NbS3SeSn (space group P3m1), on the lattice of VSnS3Se; PBEsol; density of states within about 0.2 eV of the Fermi level: 0.408 states/eV per atom
FeSe, sheet, -2% uniaxial strain along a shortest lattice vector; PW91 (remark: doubtful); density of states within about 0.2 eV of the Fermi level: 0.728 states/eV per atom
Ta (space group Im-3m); PBE; density of states within about 0.2 eV of the Fermi level: 1.341 states/eV per atom; mean Fermi velocity: 5.926 10⁵ m/s
MgCu3O4 (space group Cm), at 5 GPa; PBEsol; density of states within about 0.2 eV of the Fermi level: 0.906 states/eV per atom
rocksalt niobium nitride; LDA; density of states within about 0.2 eV of the Fermi level: 0.501 states/eV per atom; mean Fermi velocity: 8.191 10⁵ m/s
Cu3Ti-type Cu3Sn; PBE+D3(BJ); density of states within about 0.2 eV of the Fermi level: 0.266 states/eV per atom
Fe3Co2Ni intermetallic (space group P4/mmm), -1.2% biaxial strain in the (001) plane; AM05; density of states within about 0.2 eV of the Fermi level: 1.103 states/eV per atom; spin polarisation near the Fermi level: -76.28 %; largest spin moment on one atom: 2.669 μB; energy relative to the unstrained cell: 1.161 meV/atom; mean in-plane stress, positive in tension: -1.225 GPa
hcp scandium (space group P63/mmc); LDA; density of states within about 0.2 eV of the Fermi level: 1.872 states/eV per atom
AlPt (space group P213), on the lattice of MgPt; PBEsol; density of states within about 0.2 eV of the Fermi level: 0.211 states/eV per atom
YRe2SiC (space group Cmcm); PBE; density of states within about 0.2 eV of the Fermi level: 0.448 states/eV per atom
ReSTe, 2D slab; LDA; density of states within about 0.2 eV of the Fermi level: 0.864 states/eV per atom
Ca3Zr3Sn2C2 (calcium zirconium tin carbide) (space group P-4m2), -1% biaxial strain in the (100) plane; PBE; density of states within about 0.2 eV of the Fermi level: 0.515 states/eV per atom; energy relative to the unstrained cell: 2.627 meV/atom; mean in-plane stress, positive in tension: -2.039 GPa
SiC (space group Pmma); WC; density of states within about 0.2 eV of the Fermi level: 0.190 states/eV per atom
RuCo3 intermetallic (space group R-3m), -3% biaxial strain in the (0001) plane; PBE; density of states within about 0.2 eV of the Fermi level: 1.283 states/eV per atom; mean Fermi velocity: 3.216 10⁵ m/s; spin polarisation near the Fermi level: -32.92 %; largest spin moment on one atom: 1.643 μB
TaNb4N5 (space group P-6m2), +2.4% biaxial strain in the (11-20) plane, other dimensions held; PBE (remark: doubtful); density of states within about 0.2 eV of the Fermi level: 0.081 states/eV per atom
ZrWSe4 (zirconium tungsten selenide), 2D slab; PBEsol (remark: doubtful); density of states within about 0.2 eV of the Fermi level: 0.547 states/eV per atom
rocksalt indium antimonide (space group Fm-3m); rSCAN; density of states within about 0.2 eV of the Fermi level: 0.604 states/eV per atom; mean Fermi velocity: 9.904 10⁵ m/s
TiTaSe4 (titanium tantalum selenide) (space group P-3m1); r2SCAN+rVV10; density of states within about 0.2 eV of the Fermi level: 0.413 states/eV per atom
CMoNTi (space group P3m1), +0.5% uniaxial strain along [0001]; SCAN; density of states within about 0.2 eV of the Fermi level: 0.876 states/eV per atom; mean Fermi velocity: 2.675 10⁵ m/s
CaZn5 (space group P6/mmm); PBEsol; density of states within about 0.2 eV of the Fermi level: 0.371 states/eV per atom
Pd4PtGe (palladium platinum germanide) (space group P-6m2), on the lattice of Co4PtGe; TPSS; density of states within about 0.2 eV of the Fermi level: 0.557 states/eV per atom
Ag3As (space group Pmm2); rSCAN; density of states within about 0.2 eV of the Fermi level: 0.283 states/eV per atom
WMo2 intermetallic (space group Fmmm), -1% biaxial strain in the (100) plane; PBE; density of states within about 0.2 eV of the Fermi level: 0.547 states/eV per atom; mean Fermi velocity: 7.605 10⁵ m/s; energy relative to the unstrained cell: 5.673 meV/atom; mean in-plane stress, positive in tension: -5.415 GPa
ScTaB4 (scandium tantalum boride) (space group Pmmm), -1.5% biaxial strain in the (001) plane, other dimensions held; PBEsol; density of states within about 0.2 eV of the Fermi level: 0.112 states/eV per atom